DFT results

optB88-vdW//rev-vdW-DF2 gives cyclic CCCCHCHCH adsorbed on the Rh(211) surface (remark: the same calculation in rev-vdW-DF2 missed its lab check) a ΔE_form (ref. CH₄(g) and H₂(g)) of 6.22 eV.
rev-vdW-DF2 predicts that CN on Ru(101̄5) (remark: this method missed its lab check) has an E_f [CH₄(g)/NH₃(g)/H₂(g) reference] of 0.75 eV.
r²SCAN+rVV10//rev-vdW-DF2 predicts that BH₂ on Mo(321) (remark: the same calculation in rev-vdW-DF2 missed its lab check) has a ΔE_form (ref. BH₃(g) and H₂(g)) of -2.96 eV.
HSE predicts that vacant O site near the boundary between non-crystalline HfO₂ and non-crystalline In₃GaZn₂O₈ (distance to interface 1 = 0.1 Å, in a-HfO₂, neighbors 2 × Hf, 1 × Zn, EF − E_VBM(a-In₃GaZn₂O₈) = 0, μ from the O₂ molecule) (remark: one site in one model; not converged with the cell's size; a lower structure may be missing; not checked against measurements) has a formation energy, charge state +2 of -1.78 eV.
HSE predicts that the fluorine-on-oxygen substitutional defect in InGaZnO₄ (amorphous) (EF = EC, relative to ½F₂ and ½O₂, O site with neighbors Ga (1.86 Å), Ga (1.90 Å), Zn (2.06 Å) and In (2.29 Å) in the pristine host) (remark: a learned potential made the glass; not checked against measurements; one site in one model; the ion has left its site, so it's more like an interstitial near a neutral vacancy) has a formation energy of the defect in the -1 charge state of 0.86 eV.
r²SCAN+rVV10//rev-vdW-DF2 gives NH₂NH adsorbed on the Ir(111) surface precovered with 7.8 × 10^14 F atoms/cm² (slab area 1.03 × 10⁻¹⁴ cm² per cell) (remark: the same calculation in rev-vdW-DF2 missed its lab check on clean surfaces) a ΔE_form (ref. NH₃(g) and H₂(g)) of -0.96 eV and an adsorption energy penalty vs. the clean surface (positive = weaker binding) of -1.24 eV.
r²SCAN+rVV10//rev-vdW-DF2 gives the Si-terminated C49-TiSi₂(021) slab (cell edges a < c < b) with adsorbed NH₂ (remark: the same calculation in rev-vdW-DF2 missed its lab check) a ΔE_form (ref. NH₃(g) and H₂(g)) of -1.52 eV.
RPBE//rev-vdW-DF2 gives CH₃CCCCH₂ adsorbed on the Co/Si termination of CoSi₂(110) (remark: the same calculation in rev-vdW-DF2 missed its lab check) a ΔE_form (ref. CH₄(g) and H₂(g)) of 6.72 eV.
rev-vdW-DF2 predicts that CuO(cod) adsorbed on Cu(111) (cod: 1,5-cyclooctadiene) (remark: this method missed its lab check) has a formation energy relative to Cu(s), CH₄(g), H₂O(g) and H₂(g) of 7.97 eV.
optB88-vdW//rev-vdW-DF2 predicts that atomic N adsorbed on Mo/N-terminated β-Mo2N(001) (remark: the same calculation in rev-vdW-DF2 missed its lab check) has a ΔE_form (ref. NH₃(g) and H₂(g)) of -0.50 eV.
RPBE//rev-vdW-DF2 predicts that SiH₂SiH₂* on Si-terminated IrSi(011) (setting with b < a < c) (remark: the same calculation in rev-vdW-DF2 missed its lab check; an adsorbate has partly split; a pose with a barely broken bond is lower; some starts fell apart, so it may be short-lived) has a ΔE_form (ref. SiH₄(g) and H₂(g)) of -1.05 eV.
r²SCAN+rVV10//rev-vdW-DF2 gives Pt(PF₃)₃* on Si-terminated PtSi(011) (setting with b < a < c) (remark: the same calculation in rev-vdW-DF2 missed its lab check) a formation energy relative to Pt(s), HF(g), PH₃(g) and H₂(g) of -7.64 eV.
optB88-vdW//rev-vdW-DF2 gives SiIN(C(CH3)(NCH3))(CH3) adsorbed on Sc/Si-terminated ScSi(010) (axes c < a < b) (remark: the same calculation in rev-vdW-DF2 missed its lab check; the program warned about an electronic state; some starts fell apart, so it may be short-lived) a formation energy with gas-phase CH₄, NH₃, SiH₄, HI and H₂ molecules as reference of 0.76 eV.
optB88-vdW//rev-vdW-DF2 gives Ti(HBr)(NH2) adsorbed on N/Ti-terminated TiN(100) (remark: the same calculation in rev-vdW-DF2 missed its lab check; some starts fell apart, so it may be short-lived) a formation energy relative to Ti(s), HBr(g), NH₃(g) and H₂(g) of -0.61 eV.
rev-vdW-DF2 predicts that SiIOCH(CH₂N(CH₃)₂)(CH₃) adsorbed on a nickel/silicon-terminated NiSi(111) slab (remark: this method missed its lab check) has a formation energy (against CH4(g), NH3(g), H2O(g), SiH4(g), HI(g) and H2(g)) of 1.26 eV.
rev-vdW-DF2 gives SiHCH₂CHCH₂ adsorbed on the Co/Si termination of CoSi(100) (remark: this method missed its lab check) an E_f [CH₄(g)/SiH₄(g)/H₂(g) reference] of 1.02 eV.
RPBE//rev-vdW-DF2 gives AlCl3F adsorbed on Al/Ir-terminated IrAl(110) (remark: the same calculation in rev-vdW-DF2 missed its lab check; some starts fell apart, so it may be short-lived) a formation energy relative to Al(s), HCl(g), HF(g) and H₂(g) of -4.60 eV.
HSE predicts that fluorine interstitial (F_i) in a-In-Ga-Zn-O with In:Ga:Zn = 3:1:1 (site where it relaxes to a fluoride ion in the -1 charge state, d(F–In) = 2.15, 2.27, 2.38 Å, EF = EC, μ_F = ½E(F₂)) (remark: a learned potential made the glass; not checked against measurements; one site in one model; includes a lasting rearrangement of the glass) has a formation energy of the defect in the -1 charge state of -2.62 eV.
DD-PBE0 predicts that fluorine interstitial (F_i) in a-In-Ga-Zn-O with In:Ga:Zn = 10:1:1 (at a site where it rests at charge -1 as a fluoride ion, with F bonded to In at 2.24 Å, Zn at 2.40 Å, In at 2.51 Å, In at 2.64 Å, Fermi level at the conduction band minimum, against ½F2) (remark: a learned potential made the glass; not checked against measurements; one site in one model) has a formation energy of the defect in the -1 charge state of -3.45 eV.
RPBE//rev-vdW-DF2 gives AlH(iPr-amd) adsorbed on Al/Ni-terminated NiAl(110) (iPr-amd: N,N'-diisopropylacetamidinate) (remark: the same calculation in rev-vdW-DF2 missed its lab check) a formation energy relative to Al(s), CH₄(g), NH₃(g) and H₂(g) of 6.86 eV.
rev-vdW-DF2 gives CH₃CNC/δ-Ni₂Si(100) (Ni-terminated, axes b < a < c) (remark: this method missed its lab check) an E_f [CH₄(g)/NH₃(g)/H₂(g) reference] of 4.36 eV.
rev-vdW-DF2 gives Mo(N(CH3)2)2 adsorbed on Si-terminated hexagonal MoSi2(10-11) (remark: this method missed its lab check) a formation energy relative to Mo(s), CH₄(g), NH₃(g) and H₂(g) of 2.48 eV.
rev-vdW-DF2 gives Al(CH3CH(CH2)CH3)Br adsorbed on Al-terminated γ-TiAl(110) (remark: this method missed its lab check) a formation energy relative to Al(s), HBr(g), CH₄(g) and H₂(g) of -0.01 eV.
r²SCAN+rVV10//rev-vdW-DF2 gives HCO on W(110) (remark: the same calculation in rev-vdW-DF2 missed its lab check) an E_f [CH₄(g)/H₂O(g)/H₂(g) reference] of -0.03 eV.